{"formula": "PdTaF6", "sg": "I4/mmm, #139", "xc": "DFT (r2SCAN)", "magnetic moment on the palladium atom [μB]": 0.81}